SnCu<sub>3</sub>P<sub>7</sub> [No. 11] by r2SCAN → electrons per atom (filled shells, P 3p) 3.5, band centre from the valence band top (filled shells, P 3p) -4.57 eV
RhMnTiHf [No. 216] by r2SCAN → plasma frequency 2.44 eV, rms Fermi velocity 3.96 ×10⁵ m/s, resistivity times mean free path 35.4 ×10⁻¹⁶ Ω m²
KScNb6Cl18 [R3] by r2SCAN → band centre from the valence band top (filled shells, Cl 3p) -4.38 eV
PdB<sub>2</sub>O<sub>4</sub> [No. 122] by r2SCAN → bulk modulus 205 GPa
Zn<sub>8</sub>Pd<sub>3</sub>Y<sub>3</sub> [No. 71] by r2SCAN → elastic constant (C11) 137 GPa, elastic constant (C12) 82.0 GPa, elastic constant (C13) 86.5 GPa, elastic constant (C22) 120 GPa, elastic constant (C23) 64.5 GPa, elastic constant (C33) 141 GPa
Mn<sub>4</sub>LaSr<sub>3</sub>O<sub>12</sub> [No. 111] by r²SCAN+U → electrons per atom (filled shells, La 5d) 1.1, band centre from the Fermi level (filled shells, La 5d) -3.45 eV, electrons per atom (filled shells, La 4f) 0.2, band centre from the Fermi level (filled shells, La 4f) -2.46 eV, electrons per atom (filled shells, Mn 3d) 4.8, band centre from the Fermi level (filled shells, Mn 3d) -4.51 eV
TiSc<sub>6</sub>S<sub>8</sub> [No. 225] by r2SCAN → bulk modulus 96 GPa
MgPd4Zn [C2/m] by r2SCAN → elastic constant (C46) 5.8 GPa
CrNb [No. 221] by r2SCAN → states at the Fermi level per eV per atom of its element (Nb 4d) 0.56, states at the Fermi level per eV per atom of its element (Cr 3d) 1.08
Cu2SF [R-3m] by r2SCAN → width of hyperbolic range 0.23 eV, mean interband ε2 from 800 to 2500 nm 7.4
Fe<sub>2</sub>TlS<sub>2</sub> [No. 63] by r2SCAN → electron mass (along c) 1.4 m_e, electron mass (along a) 2.2 m_e, electron mass (along b) 5.8 m_e
Ba3Pt8In [R3m] by r2SCAN → electrons per atom (filled shells, In 5p) 1.8, band centre from the Fermi level (filled shells, In 5p) -3.96 eV
Ag2Ga5Al5 [C2/m] by r2SCAN → width of hyperbolic range 0.00 eV, mean interband ε2 from 800 to 2500 nm 100
SnRhHf [No. 216] by r2SCAN → interband ε2 (0.5 eV) 29, interband ε2 (0.75 eV) 8.0, interband ε2 (1 eV) 2.9, interband ε2 (1.25 eV) 1.9, interband ε2 (1.5 eV) 1.6, interband ε2 (2 eV) 1.0
Zn<sub>8</sub>CuCa<sub>3</sub> [No. 160] by r2SCAN → mean Bader basin volume (Ca) 13.9 Å³, mean Bader basin volume (Cu) 19.4 Å³, mean Bader basin volume (Zn) 19.4 Å³
CrH<sub>2</sub>Br<sub>6</sub> [No. 15] by r²SCAN+U+rVV10 → mean Bader charge (Cr) 1.48 e, mean Bader charge (H) 0.19 e, mean Bader charge (Br) -0.31 e